Computed values

1. corundum-type In2O3: WC electron effective mass m* 0.13 m_0 [expt.: In2O3 (cubic, Ia-3): electron mass 0.3 m_e]
2. PbBi2Se4, sheet, +1% uniaxial strain in its plane, at right angles to a shortest lattice vector: SCAN electron effective mass m* 0.12 m_0
3. GaB4N5 (R3m): PBEsol electron effective mass m* 0.48 m_0
4. Hf2CaSrO6 (Fm-3m), cell parameters taken from SrCaTi2O6: SCAN electron effective mass m* 0.44 m_0
5. TiLu2MgO6 (P4/mmm): PW91 (remark: doubtful) electron effective mass m* 0.57 m_0
6. GeSi2O6 (C2): PBE electron effective mass m* 0.63 m_0
7. HfZr2SiO8 (Pm): PBE electron effective mass m* 0.71 m_0
8. Na2TaNbO6 (P4/m), +3% biaxial strain in the (001) plane: LDA electron effective mass m* 0.41 m_0
9. ZrHfSrBaO6 (F-43m): PBE electron effective mass m* 0.47 m_0
10. ordered Hf0.75Ti0.25O2 (C222): PBEsol electron effective mass m* 0.90 m_0
11. half-Heusler PtTiGe, +1.6% biaxial strain parallel to (001): WC (remark: doubtful) electron effective mass m* 0.52 m_0
12. Ga2Sc2YN5 (Imm2), -0.8% uniaxial deformation along [001]: r2SCAN+D3(BJ) electron effective mass m* 0.36 m_0
13. RbGeBrI2 (Cm), +2.4% uniaxial strain along [001]: PBEsol electron effective mass m* 0.24 m_0
14. Al2Ga2PAs3 (P-4m2), -0.5% biaxial strain parallel to (001): LDA electron effective mass m* 0.10 m_0
15. Sn3Sr2BaO9 (P4/mmm), cell parameters taken from BaSr2Ti3O9: PBEsol electron effective mass m* 0.26 m_0
16. PbCdSSe (Pmm2): GLLB-SC electron effective mass m* 0.36 m_0
17. CsCl-type TlBr (Pm-3m), cell parameters taken from TlI: PW91 electron effective mass m* 0.23 m_0 [expt.: unstrained TlBr (Pm-3m): electron mass 0.52 m_e (polaron mass, cyclotron resonance)]
18. Rb2Te (P6_3/mmc), at 1.5 GPa: revPBE+D3(BJ) electron effective mass m* 0.24 m_0
19. AlGaInAs3 (P1): PBEsol electron effective mass m* 0.04 m_0
20. ordered Ga0.5Al0.5N (P3m1), -1% uniaxial deformation along [1-100]: AM05 electron effective mass m* 0.23 m_0
21. ordered Hf0.5Zr0.5O2 (I-4m2): PBE electron effective mass m* 0.64 m_0
22. Al3GaB2As6 (Cm): rSCAN electron effective mass m* 0.24 m_0
23. Al2BiLaO6 (I-42m), at 1.5 GPa: r2SCAN electron effective mass m* 0.31 m_0
24. SnGeO3 (C2/m): vdW-DF-cx electron effective mass m* 0.45 m_0
25. ordered Ge1.5Si1.5N4 (Imm2): PBE electron effective mass m* 0.38 m_0
26. SbSI (Pnma), +4.5% shear strain between [010] and [100]: PBE+D3(BJ) electron effective mass m* 0.33 m_0
27. alpha-Si3N4: PBE electron effective mass m* 0.72 m_0 [expt.: Si3N4 (amorphous): electron mass 0.5 m_e (film, approximate value)]
28. ordered GeS0.75Se1.25 (C2), -1% biaxial strain parallel to (001): PBE (remark: doubtful) electron effective mass m* 1.51 m_0
29. Pb3Mg2S4Se (Imm2), +3% biaxial strain parallel to (001), zero out-of-plane strain: PBEsol electron effective mass m* 0.24 m_0
30. wurtzite AlN, -2.4% biaxial strain parallel to (10-10), zero out-of-plane strain: PBEsol electron effective mass m* 0.32 m_0
31. ordered Cd0.5Zn0.5Te (Cm), -3% biaxial strain parallel to (001): PBEsol electron effective mass m* 0.08 m_0
32. Sr3SiSe (P3m1), at 2 GPa: PBEsol electron effective mass m* 0.27 m_0